Calculated properties

| crystal | space group | functional | bulk modulus in the Reuss approximation at room temperature calculated with the PBEsol functional [GPa] |
|---|---|---|---|
| Zr2TaCN2 | #160 | PBEsol, Reuss's bound at 300 K | 269 |
| Ca5Ga3 | #140 | PBEsol, Reuss's bound at 300 K | 30.8 |
| TaPdPt2 | #59 | PBEsol, Reuss's bound at 300 K | 266.6 |
| CaPdTl | #189 | PBEsol, Reuss's bound at 300 K | 57 |